DFT results

formula & symmetry & case & functional & remark & result \\
\hline
Pt4SeS3Te4 & - & sheet & DFT-PBEsol & doubtful & IP 6.1 eV \\
hexagonal strontium indium phosphide SrIn$_2$P$_2$ & P6$_3$/mmc & (11-20) surface plane, 6.2 Å thick film & PET-MAD-S 1.6+D3(BJ) (machine-learned potential) & - & E$_{surf}$ 1.0 J m-2 \\
VWCrN3 & P3m1 & C substituting for N (next to 3 Cr and 3 W), 8.33% C & DFT (LDA) & - & electronic DOS in a window of about ±0.4 eV centered on the Fermi energy 0.579 states/eV per atom \\
trigonal potassium platinum carbide K$_2$PtC$_2$ & P-3m1 & (11-20) surface plane, 7.8 Å thick film & HSE06@PBE & - & IP 3.4 eV \\
2H-NbS2 & P63/mmc & sheet, 5 layers & DFT (LDA) & - & electronic DOS in a window of about ±0.2 eV centered on the Fermi energy 0.863 states/eV per atom \\
cubic Mg$_3$As$_2$P$_4$ & P-43m & - & WC & - & electronic DOS in a window of about ±0.4 eV centered on the Fermi energy 0.308 states/eV per atom; max. Γ phonon freq. (computed cell) 338.1 cm-1 \\
trigonal MoSTe & P3m1 & - & PBE+D3(BJ) & - & lattice parameter a 3.314 angstrom; unit cell dimension c 25.64 angstrom; D$_{calc}$ 6.962 g/cm3; nearest-neighbor distance averaged over all atoms 2.513 angstrom; average layer-to-layer distance 6.410 angstrom \\
CuPt-ordered AlInP$_2$ & - & (11-20) surface plane, 6.1 Å thick film & DFT-PBE & - & EA 4.8 eV \\
L10 NiFe & P4/mmm & neutral B interstitial, 32-atom cell & DFT-r2SCAN & - & electronic DOS in a window of about ±0.4 eV centered on the Fermi energy 0.550 states/eV per atom; DOS spin polarization near E$_F$ -49.91 %; net spin magnetic moment per cell 54.12 μ_B; max. atomic spin moment m$_s$ 2.910 μ_B \\
Mg2Pd3O8 & P63mc & Au substituting for Pd, 1 in 6 & optB88-vdW & doubtful: the moment doesn't fit the electron count, so bands are partly filled on this k-mesh & calculated HOMO-LUMO gap 0.000 eV \\
rhombohedral indium gallium oxide In$_3$GaO$_6$ & R3 & neutral interstitial Cu, 40 atoms per supercell, pure elements as reference & DFT-PBE & - & formation energy 2.9 eV \\
NiAs-type CrSb & P6$_3$/mmc & (10-10) surface plane, 10.4 Å thick film & DFT-PBE & - & electronic DOS in a window of about ±0.2 eV centered on the Fermi energy 0.455 states/eV per atom; max. atomic spin moment m$_s$ 3.060 μ_B \\
rhombohedral SnPbSTe & R3m & (11-20) surface plane, 8.6 Å thick film & DFT-PBE & - & calculated direct band gap 0.921 eV \\
TiSi & Cmmm & (010) surface, 4.1 Å film & DFT-r2SCAN & doubtful: it includes the strain energy of another functional's geometry & E$_{surf}$ 1.0 J m-2 \\
rhombohedral magnesium sulfide MgS$_2$ & R-3m & (11-20) surface plane, 5.9 Å thick film & DFT-r2SCAN & - & calculated band gap E$_g$ 1.5 eV \\
tetragonal SrSnPb$_2$ intermetallic & P4/mmm & - & DFT-PBEsol & doubtful: it includes the strain energy of another functional's geometry & E$_{mix}$ (ref. SrPb$_3$ and SrSn$_3$, both Pm-3m) 5.238 meV per atom \\
β-HgS & F-43m & (110) surface plane, 6.2 Å thick film & PW91 & doubtful: it includes the strain energy of another functional's geometry & E$_{surf}$ 0.2 J m-2 \\
epsilon-Fe$_3$N & - & N-site B, 25% B doping & SCAN & - & electronic DOS in a window of about ±0.4 eV centered on the Fermi energy 0.633 states/eV per atom; DOS spin polarization near E$_F$ -47.92 %; net spin magnetic moment per cell 28.74 μ_B; max. atomic spin moment m$_s$ 2.499 μ_B \\
trigonal Ga$_4$N$_3$P & P3m1 & neutral N monovacancy (site 2 of 3), supercell size: 32 atoms & DFT-PBE & - & mean radial displacement of the defect's first coordination shell (positive outward) -0.061 angstrom; largest displacement of a host atom 0.224 angstrom \\
tetragonal tantalum tungsten oxide TaWO$_4$ & P-42$_1$m & - & DFT-PBEsol & - & electronic DOS in a window of about ±0.4 eV centered on the Fermi energy 0.376 states/eV per atom \\
HfTi2N3 & I4/mmm & (110) surface, 6.5 Å film & AM05 & doubtful: it includes the strain energy of another functional's geometry & E$_{surf}$ 1.5 J m-2 \\
trigonal silver fluoride Ag$_2$F & P-3m1 & (10-10) surface plane, 5.0 Å thick film & DFT-PBE & - & E$_{vac}$ − E$_F$ 5.9 eV \\
orthorhombic titanium vanadium oxide TiV$_3$O$_8$ & Immm & (010) surface plane, 9.7 Å thick film & DFT-PBE & - & magnetic moment per atom 0.2 Bohr magnetons per atom \\
orthorhombic magnesium zinc oxide Mg$_3$ZnO$_4$ & Pmm2 & biaxially strained by +0.75% in the (010) plane, i.e. {0001} in hexagonal notation & DFT (LDA) & - & calculated largest E$_g$ near the Fermi energy 1.794 eV; calculated HOMO-LUMO gap 1.794 eV \\
Ga3Al3Sb3BiAs2 & Cm & - & DFT-HSE06 & doubtful: it includes the strain energy of another functional's geometry & E$_{mix}$ (ref. GaAlSbBi and GaAlSbAs, both R3m) -1.288 meV per atom \\
trigonal magnesium tin nitride MgSnN$_2$ & P3m1 & - & DFT-PBE & - & lattice parameter a 3.453 angstrom; unit cell dimension c 5.596 angstrom; D$_{calc}$ 4.916 g/cm3; nearest-neighbor distance averaged over all atoms 2.065 angstrom; closest atom–atom distance 2.012 angstrom \\
monoclinic TaW$_6$Mo intermetallic & P2/m & neutral Ta monovacancy, supercell size: 32 atoms & DFT-PBEsol & - & electronic DOS in a window of about ±0.4 eV centered on the Fermi energy 0.507 states/eV per atom \\
monoclinic yttrium scandium aluminum nitride YScAl$_4$N$_6$ & Pm & - & PET-MAD-S 1.6 (machine-learned potential) & - & formation energy -1.5 eV/atom \\
cubic Si$_7$Ge & P-43m & - & PET-OMat-S (machine-learned potential) & - & K$_0$ 84 GPa \\
tetragonal Fe$_2$CoNi$_2$ intermetallic & I4mm & (110) surface plane, 3.5 Å thick film & DFT-PBEsol & - & nearest-neighbor distance averaged over all atoms 2.371 angstrom; film thickness (nucleus to nucleus) 1.748 angstrom; closest atom–atom distance 2.292 angstrom \\
rhombohedral tantalum aluminum carbide Ta$_5$Al$_2$C$_3$ & R-3m & - & DFT-PBE & - & lattice parameter a 3.100 angstrom; unit cell dimension c 49.87 angstrom \\
BiSb3 & Fm-3m & - & r2SCAN+SOC & doubtful: it includes the strain energy of another functional's geometry & mixing enthalpy (reference states: Sb and Bi, both in space group Im-3m) 6.742 meV per atom \\